First-principles data

rhombohedral Mg6ZnO7 (#166) / rigid-ion Morse (force field) / shear modulus (Hill average): 102.4 GPa / Young's modulus (Hill average): 256.2 GPa / elastic constant C11: 310.3 GPa / elastic constant C12: 104.0 GPa / elastic constant C13: 99.53 GPa / elastic constant C33: 314.8 GPa
LaRuNAs (P4/nmm) / PET-OMat-S (machine-learned potential) / shear modulus (Hill average): 64.08 GPa / Young's modulus (Hill average): 166.6 GPa / elastic constant C11: 189.1 GPa / elastic constant C12: 89.19 GPa / elastic constant C13: 115.7 GPa / elastic constant C33: 256.8 GPa
NaAgTl2S2Se2 (C2) / PET-OMAD-S (machine-learned potential) / shear modulus (Hill average): 10.74 GPa / Young's modulus (Hill average): 29.51 GPa / highest zone-centre vibration of the computed cell: 272.5 cm⁻¹ / Poisson's ratio (Hill average): 0.373 / longitudinal speed of sound in a polycrystal: 3.060 km/s / transverse speed of sound in a polycrystal: 1.376 km/s
trigonal NaLiZrF6 (#149) / DFT-PBEsol / shear modulus (Hill average): 26.55 GPa / Young's modulus (Hill average): 67.63 GPa / highest zone-centre vibration of the computed cell: 568.5 cm⁻¹ / energy of mixing from Na2ZrF6 and Li2ZrF6 in the P-31m structure: 13.23 meV/atom / Poisson's ratio (Hill average): 0.274 / longitudinal speed of sound in a polycrystal: 4.958 km/s
trigonal AgCaYF6 (#143) / DFT-PBEsol / shear modulus (Hill average): 37.17 GPa / Young's modulus (Hill average): 98.40 GPa / elastic constant C11: 135.3 GPa / elastic constant C12: 72.30 GPa / elastic constant C13: 65.62 GPa
cubic Ba2RhVO6 (#225) / DFT-PBEsol / shear modulus (Hill average): 92.63 GPa / Young's modulus (Hill average): 238.1 GPa / elastic constant C11: 295.9 GPa / elastic constant C12: 128.8 GPa / elastic constant C44: 99.27 GPa
Cs2TeCl4I2 (I4/m) / SevenNet-0+D3(BJ) (machine-learned potential) (remark: doubtful: it relaxed to a cell whose proportions differ from the given one's by over 8%) / shear modulus (Hill average): 1.43 GPa / Young's modulus (Hill average): 4.12 GPa / elastic constant C11: 12.76 GPa / elastic constant C12: 10.07 GPa / elastic constant C13: 9.88 GPa / elastic constant C33: 16.93 GPa
tetragonal BaMgGaSn2 (#119) / SevenNet-0 (machine-learned potential) / shear modulus (Hill average): 4.38 GPa / Young's modulus (Hill average): 12.58 GPa / elastic constant C11: 43.55 GPa / elastic constant C12: 22.56 GPa / elastic constant C13: 30.28 GPa / elastic constant C33: 45.57 GPa
triclinic ZrWSn2Se4S4 (#2) / PET-MAD-S 1.6 (machine-learned potential) / shear modulus (Hill average): 22.71 GPa / Young's modulus (Hill average): 56.24 GPa / highest zone-centre vibration of the computed cell: 344.4 cm⁻¹ / Poisson's ratio (Hill average): 0.238 / longitudinal speed of sound in a polycrystal: 3.536 km/s / transverse speed of sound in a polycrystal: 2.072 km/s
monoclinic Nb5Pt (#12) / PET-MAD-S 1.6 (machine-learned potential) / shear modulus (Hill average): 46.08 GPa / Young's modulus (Hill average): 125.5 GPa / Poisson's ratio (Hill average): 0.362 / longitudinal speed of sound in a polycrystal: 4.528 km/s / transverse speed of sound in a polycrystal: 2.108 km/s / elastic Debye temperature: 271.7 K
BaAs (P-62m) / DFT-PBEsol / shear modulus (Hill average): 16.93 GPa / Young's modulus (Hill average): 44.14 GPa / elastic constant C11: 57.33 GPa / elastic constant C12: 29.99 GPa / elastic constant C13: 27.16 GPa
monoclinic Ag2CdSnSe2S2 (#6) / DFT (LDA) / shear modulus (Hill average): 12.55 GPa / Young's modulus (Hill average): 35.14 GPa / highest zone-centre vibration of the computed cell: 295.3 cm⁻¹ / energy of mixing from Ag2CdSnS4 and Ag2CdSnSe4 in the Pm structure: 10.67 meV/atom / Poisson's ratio (Hill average): 0.400 / longitudinal speed of sound in a polycrystal: 3.675 km/s
Mg2InGa3O8 (R-3m) / DFT-PBEsol / shear modulus (Hill average): 72.10 GPa / Young's modulus (Hill average): 188.6 GPa / elastic constant C11: 272.5 GPa / elastic constant C12: 113.7 GPa / elastic constant C13: 97.31 GPa
tetragonal Rh3AuAl4 (#123) / PET-OMat-S (machine-learned potential) / shear modulus (Hill average): 64.81 GPa / Young's modulus (Hill average): 171.5 GPa / elastic constant C11: 270.8 GPa / elastic constant C12: 106.5 GPa / elastic constant C13: 123.7 GPa / elastic constant C33: 208.9 GPa
rhombohedral Ti2CAs (#166) / SevenNet-0 (machine-learned potential) (remark: doubtful: it relaxed to a cell whose proportions differ from the given one's by over 8%) / shear modulus (Hill average): 67.09 GPa / Young's modulus (Hill average): 175.4 GPa / energy relative to the P63/mmc structure: 10.15 meV/atom / Poisson's ratio (Hill average): 0.307 / longitudinal speed of sound in a polycrystal: 6.555 km/s / transverse speed of sound in a polycrystal: 3.458 km/s
tetragonal Ir4Ni2AlIn5 (#139) / MACE-MPA-0 (machine-learned potential) / shear modulus (Hill average): 47.71 GPa / Young's modulus (Hill average): 130.6 GPa / elastic constant C11: 246.0 GPa / elastic constant C12: 107.0 GPa / elastic constant C13: 153.7 GPa / elastic constant C33: 177.4 GPa